## Ta5N6 (P63/mcm), neutral Ta vacancy, the lowest of the inequivalent Ta sites, removed Ta referred to the pure element
r2SCAN meta-GGA results
remark: not checked against measurements; the real crystal is probably full of vacancies, unlike this ideal one
defect formation enthalpy ΔH_f: -0.2 eV